First-principles data

| Compound | Space group | Case | Theory | Result | expt. |
|---|---|---|---|---|---|
| Ba3SrZn3F14 | No. 157 | - | HSE | computed direct band gap 7.426 eV | - |
| VMoO5 | No. 85 | - | r²SCAN | a-axis lattice constant 6.589 Å; lattice parameter c 4.243 Å; density ρ 4.091 g/cm3; nearest-neighbor distance averaged over all atoms 1.724 Å | a = 6.608, c = 4.265 Å |
| VZrCN | No. 160 | - | rVV10 | DOS within ~0.2 eV of EF 0.464 states/eV per atom; mean Fermi velocity ⟨vF⟩ 3.863 10⁵ m/s | - |
| hexagonal Mn5Ge3 | P63/mcm | +2.4% biaxial strain in the (0001) plane, other dimensions held | PBEsol+DMFT | largest screened d-shell local moment in the paramagnetic phase 3.039 Bohr magnetons; maximum instantaneous local moment of a d shell 3.314 Bohr magnetons | - |